Computed values

[LDA] PuBi (space group Fm-3m): near-Fermi-level density of states (DOS, window half-width ≈ 0.2 eV) = 4.998 states/eV per atom, mean carrier speed at the Fermi energy = 0.621 10⁵ m/s, degree of spin polarisation around E_F = 96.15 %, shear modulus (VRH average) = 29.86 GPa, VRH-averaged elastic modulus E = 77.13 GPa, elastic stiffness coefficient c11 = 174.8 GPa
[rSCAN] AlGeP (space group P3m1): absorption edge at α = 10 μm⁻¹ = 2.526 eV, reflectivity at 589 nm = 32.28 %, refractive index at a wavelength of 589 nm = 3.629, extinction coefficient at 589 nm = 0.093, refractive index at a wavelength of 193 nm = 1.309, extinction coefficient at 193 nm = 2.834